Computed values

Q: What does DFT-r2SCAN give for Ge-substituted Pca2₁ ZrO2, 6.25% of cation sites (epitaxially strained to the (001) plane of the polar phase at +3% biaxial strain, in its own lowest-energy orientation, single Zr30Ge2O64 SQS) (remark: not checked against measurements)?
A: The shortest edge of the pseudocubic cell is 4.980 Å, the middle edge of the pseudocubic cell is 5.205 Å and the longest edge of the pseudocubic cell is 5.478 Å.